Simulation summary

amorphous HfO2 film surface with an areal OH density of 6.7/nm², reaction O-H* + GaCl3 → O-GaCl2* + HCl at a full inhibitor layer of aniline (bound by aniline + OH* → C6H6N* + H2O; 4.2 per nm²), less one molecule per cell,, 1.19 nm² cell / r2SCAN+rVV10 (remark: one patch of a glass that a learned potential made) / interatomic distance between the reacting hydrogen and chlorine atoms at the transition state 1.41 Å / smaller reactive Ga-O separation at the transition state 1.90 Å / longer active Ga-O distance in the transition state 1.93 Å / interatomic distance between the reacting oxygen and hydrogen atoms at the transition state 1.42 Å / interatomic distance between the reacting gallium and chlorine atoms at the transition state 2.75 Å